DFT results

Within r²SCAN, a two-dimensional (2D) nanosheet of MoW2S3Se3 (uniaxial strain εyy = +3.6%, y in-plane and ⊥ shortest lattice vector) is found to have an energy relative to the unstrained cell of 14.54 meV/atom and a uniaxial stress, positive in tension of 4.178 N/m.
Within GGA-PBE, BST50 [P4/mmm, #123] (uniaxially strained by -0.8% along [001]) is found to have an energy relative to the unstrained cell of 0.668 meV/atom and a uniaxial stress, positive in tension of -2.034 GPa.
Within PET-OMat-S (machine-learned potential), Cu5Co9 [P3m1, #156] (-2.4% biaxial strain in (0001), no Poisson relaxation) is found to have an energy relative to the unstrained cell of 18.43 meV/atom and a mean in-plane stress, positive in tension of -11.40 GPa.
Within PBE+D3, PbGeC2 [P-4m2] (+2% uniaxial strain along [110], other dimensions held) is found to have an energy relative to the unstrained cell of 4.005 meV/atom and a uniaxial stress, positive in tension of 4.231 GPa.
Within GGA-PBEsol, BaCa3O4 [C2/m] (-2.25% biaxial strain in the (010) plane, other dimensions held) (remark: doubtful) is found to have an energy relative to the unstrained cell of 11.86 meV/atom.
Ru4Ge3Si [R3, #146] (-0.75% (0001) biaxial strain) was studied in GGA-PBEsol, where its energy relative to the unstrained cell equals 2.261 meV/atom and its mean in-plane stress, positive in tension equals -3.176 GPa.
Within GGA-PBE, TiZrBa2O6 [P4/mmm, #123] (-2.25% (001) biaxial strain) is found to have an energy relative to the unstrained cell of 16.01 meV/atom and a mean in-plane stress, positive in tension of -8.272 GPa.
Within SevenNet-l3i5+D3(BJ) (machine-learned potential), TiZr2HfO8 [Pm, #6] (-3% (001) biaxial strain) is found to have an energy relative to the unstrained cell of 2.932 meV/atom and a mean in-plane stress, positive in tension of -0.817 GPa.
Within LDA, Ge2Bi2Te5 [R3m] (-1.5% uniaxial strain along [1-100]) is found to have an energy relative to the unstrained cell of 1.359 meV/atom and a uniaxial stress, positive in tension of -0.963 GPa.
w-aluminum nitride (-4.5% [11-20] uniaxial strain, lateral dimensions fixed) was studied in SevenNet-l3i5 (machine-learned potential), where its energy relative to the unstrained cell equals 26.64 meV/atom and its uniaxial stress, positive in tension equals -18.58 GPa.
Within SevenNet-l3i5+D3(BJ) (machine-learned potential), wurtzite copper(I) chloride [P63mc, #186] (-3% [11-20] uniaxial strain, lateral dimensions fixed) is found to have an energy relative to the unstrained cell of 3.851 meV/atom and a uniaxial stress, positive in tension of -2.232 GPa.
WMo5N6 [C2/m] (-2% uniaxial strain along [010]) was studied in PET-OMAD-S (machine-learned potential), where its energy relative to the unstrained cell equals 5.298 meV/atom and its uniaxial stress, positive in tension equals -8.935 GPa.
Within GGA-PBE, cubic LaAlO3 [Pm-3m] (+0.8% biaxial strain in the (001) plane) is found to have an energy relative to the unstrained cell of 1.335 meV/atom and a mean in-plane stress, positive in tension of 2.772 GPa.
TlAgTe [Pnma, #62] (+0.8% (001) biaxial strain) was studied in PET-OMAD-S (machine-learned potential), where its energy relative to the unstrained cell equals 0.310 meV/atom and its mean in-plane stress, positive in tension equals 0.225 GPa.
Within PET-OMAD-S+D3(BJ) (machine-learned potential), ZnMg3O4 [C2/m, #12] (+6.75% [100]/[010] shear strain) is found to have an energy relative to the unstrained cell of 13.46 meV/atom and a shear stress of 6.950 GPa.
Within SevenNet-l3i5 (machine-learned potential), cubic boron arsenide (-0.5% (001) biaxial strain) is found to have an energy relative to the unstrained cell of 0.407 meV/atom and a mean in-plane stress, positive in tension of -0.931 GPa.